Crystal & Symmetry & System & Method & Remark & Result \\
\hline
monoclinic HfO₂ & #14 & As at the Hf position (As_Hf), spin state with total moment 1 μB for defect charge 0 and 0 μB for defect charge -1 & r2SCAN meta-GGA & one charge is never the lowest (negative U); the host also self-traps holes; such barriers missed their lab check, and real ones can be far lower & Marcus capture barrier (hole capture at charge -1) 0.02 eV \\
Si & - & Sn-vacancy complex (V_Si–Sn_Si), spin state with total moment 1 μB for defect charge +1 and 2 μB for defect charge 0 & DD-r2SCAN & it has rearranged away from the named sites; the spin is unsure; such barriers missed their lab check, and real ones can be far lower & Marcus capture barrier (hole capture at charge 0) 0.22 eV \\
GaN & - & interstitial Mo atom (Moᵢ), spin-polarized, total moment 0 μB at charge state +4 and 1 μB at charge state +3, not the lowest-energy structure but a metastable one at charge state +3 & HSE06 hybrid DFT & such barriers missed their lab check, and real ones can be far lower & Marcus capture barrier (electron capture at charge +4) 0.40 eV; classical capture barrier from the configuration-coordinate curves (hole capture at charge +3) 0.00 eV; Marcus capture barrier (hole capture at charge +3) 0.00 eV \\